{"formula": "NbSe2", "case": "neutral missing Se atom in a sheet, 36-site supercell", "xc": "PBEsol", "distance between the outermost atomic planes [angstrom]": 3.415, "average nearest-neighbor outward relaxation at the defect site [angstrom]": 0.261, "maximum displacement of a host atom from its unrelaxed position [angstrom]": 0.571}
{"formula": "ordered GaSe0.75S0.25", "case": "neutral missing S atom in a sheet, 32-site supercell", "xc": "r²SCAN", "distance between the outermost atomic planes [angstrom]": 4.938, "average nearest-neighbor outward relaxation at the defect site [angstrom]": -0.215, "maximum displacement of a host atom from its unrelaxed position [angstrom]": 0.465}
{"formula": "FeS", "case": "substitutional Bi impurity at the Fe site in a sheet, doped with 25% bismuth", "xc": "PBE", "remark": "doubtful", "distance between the outermost atomic planes [angstrom]": 3.348, "mean dopant-site bond length (CN = 4) [angstrom]": 2.746, "per-atom area change ΔA/A0 [%]": 17.36}
{"formula": "H2MnO2", "case": "neutral missing Mn atom in a sheet, 35-site supercell", "xc": "PBEsol", "remark": "not the ground state", "distance between the outermost atomic planes [angstrom]": 4.162, "average nearest-neighbor outward relaxation at the defect site [angstrom]": 0.134, "maximum displacement of a host atom from its unrelaxed position [angstrom]": 1.258}
{"formula": "InSb3Te6", "case": "neutral missing Te atom (site 1 of 6) in a sheet, 20-site supercell", "xc": "PBEsol", "distance between the outermost atomic planes [angstrom]": 7.450, "average nearest-neighbor outward relaxation at the defect site [angstrom]": 0.124, "maximum displacement of a host atom from its unrelaxed position [angstrom]": 0.256}
{"formula": "GaS", "case": "neutral missing S atom in a sheet, 36-site supercell", "xc": "PBE", "distance between the outermost atomic planes [angstrom]": 4.869, "average nearest-neighbor outward relaxation at the defect site [angstrom]": -0.224, "maximum displacement of a host atom from its unrelaxed position [angstrom]": 0.266}
{"formula": "NiPS3", "case": "neutral P vacancy in a sheet, 30-atom cell", "xc": "LDA", "remark": "doubtful", "distance between the outermost atomic planes [angstrom]": 3.429, "average nearest-neighbor outward relaxation at the defect site [angstrom]": -0.377, "maximum displacement of a host atom from its unrelaxed position [angstrom]": 1.055}
{"formula": "CaBiS2F", "case": "Br substituting for S (4-fold site) in a sheet, 12.5% Br", "xc": "r²SCAN", "distance between the outermost atomic planes [angstrom]": 12.36, "mean dopant-site bond length (CN = 4) [angstrom]": 3.299, "per-atom area change ΔA/A0 [%]": -1.018}
{"formula": "ordered GeS0.5Se0.5", "case": "neutral Ge on the S site in a sheet, 36-site supercell", "xc": "PBEsol", "distance between the outermost atomic planes [angstrom]": 3.190, "average nearest-neighbor outward relaxation at the defect site [angstrom]": -0.153, "maximum displacement of a host atom from its unrelaxed position [angstrom]": 0.412}
{"formula": "PbZrS2F2", "case": "neutral Zr on the Pb site in a sheet, 24-site supercell", "xc": "PBEsol", "distance between the outermost atomic planes [angstrom]": 4.973, "average nearest-neighbor outward relaxation at the defect site [angstrom]": -0.079, "maximum displacement of a host atom from its unrelaxed position [angstrom]": 0.132}
{"formula": "FePTe3", "case": "neutral P on the Te site in a sheet, 30-site supercell", "xc": "PBE", "distance between the outermost atomic planes [angstrom]": 3.094, "average nearest-neighbor outward relaxation at the defect site [angstrom]": -0.095, "maximum displacement of a host atom from its unrelaxed position [angstrom]": 0.165}
{"formula": "TiH2", "case": "(110) film, around 8 angstroms thick, outermost titanium swapped out for lutetium", "xc": "PBE", "distance between the outermost atomic planes [angstrom]": 6.707, "nearest-neighbour separation between a substitutional atom and the host film [angstrom]": 2.035}
{"formula": "BiSbTe3", "case": "neutral Bi on the Sb site in a sheet, 20-site supercell", "xc": "PBE", "distance between the outermost atomic planes [angstrom]": 7.591, "average nearest-neighbor outward relaxation at the defect site [angstrom]": 0.055, "maximum displacement of a host atom from its unrelaxed position [angstrom]": 0.091}
{"formula": "MoSSe", "case": "substitutional P impurity at the S site in a sheet, doped with 12.5% phosphorus", "xc": "PBE", "distance between the outermost atomic planes [angstrom]": 3.377, "mean dopant-site bond length (CN = 3) [angstrom]": 2.400, "per-atom area change ΔA/A0 [%]": 0.834}
{"formula": "GeSb2Te4", "case": "neutral Te-on-Sb antisite (site 2 of 2) in a sheet, 28-atom cell", "xc": "PBE", "distance between the outermost atomic planes [angstrom]": 11.31, "average nearest-neighbor outward relaxation at the defect site [angstrom]": 0.129, "maximum displacement of a host atom from its unrelaxed position [angstrom]": 0.694}
{"formula": "HfZrTiSe6", "case": "neutral Se on the Hf site in a sheet, 36-site supercell", "xc": "PBE", "distance between the outermost atomic planes [angstrom]": 3.155, "average nearest-neighbor outward relaxation at the defect site [angstrom]": -0.037, "maximum displacement of a host atom from its unrelaxed position [angstrom]": 0.063}
{"formula": "HfSSe", "case": "neutral missing Se atom in a sheet, 36-site supercell", "xc": "LDA", "distance between the outermost atomic planes [angstrom]": 3.204, "average nearest-neighbor outward relaxation at the defect site [angstrom]": 0.354, "maximum displacement of a host atom from its unrelaxed position [angstrom]": 0.356}
{"formula": "TiGaCl6", "case": "neutral Cl on the Ga site in a sheet, 32-site supercell", "xc": "PBE", "distance between the outermost atomic planes [angstrom]": 3.130, "average nearest-neighbor outward relaxation at the defect site [angstrom]": 0.441, "maximum displacement of a host atom from its unrelaxed position [angstrom]": 0.555}
{"formula": "Mo3S4Se2", "case": "neutral S vacancy (site 2 of 4) in a sheet, 27-atom cell", "xc": "PBEsol", "distance between the outermost atomic planes [angstrom]": 3.491, "average nearest-neighbor outward relaxation at the defect site [angstrom]": -0.015, "maximum displacement of a host atom from its unrelaxed position [angstrom]": 0.068}
{"formula": "HfSeTe", "case": "neutral missing Te atom in a sheet, biaxial strain ε∥ = +2%, cell size 36 atoms", "xc": "PBEsol", "distance between the outermost atomic planes [angstrom]": 3.489, "average nearest-neighbor outward relaxation at the defect site [angstrom]": 0.378, "maximum displacement of a host atom from its unrelaxed position [angstrom]": 0.389}
{"formula": "InTe", "case": "substitutional I impurity at the Te site in a sheet, doped with 5.56% iodine", "xc": "PBE", "distance between the outermost atomic planes [angstrom]": 5.630, "mean dopant-site bond length (CN = 3) [angstrom]": 3.081, "per-atom area change ΔA/A0 [%]": 1.771}
{"formula": "P", "case": "substitutional Sb impurity in a sheet, doped with 12.5% antimony", "xc": "r²SCAN", "distance between the outermost atomic planes [angstrom]": 1.592, "mean dopant-site bond length (CN = 3) [angstrom]": 2.542, "per-atom area change ΔA/A0 [%]": 5.928}
{"formula": "Sb4AsTe4Br", "case": "neutral missing Sb atom (site 4 of 4) in a sheet, 20-site supercell", "xc": "PBEsol", "distance between the outermost atomic planes [angstrom]": 7.516, "average nearest-neighbor outward relaxation at the defect site [angstrom]": -0.347, "maximum displacement of a host atom from its unrelaxed position [angstrom]": 2.097}
{"formula": "GeIn2Te4", "case": "neutral missing In atom in a sheet, 28-site supercell", "xc": "r²SCAN", "distance between the outermost atomic planes [angstrom]": 10.51, "average nearest-neighbor outward relaxation at the defect site [angstrom]": -0.125, "maximum displacement of a host atom from its unrelaxed position [angstrom]": 0.395}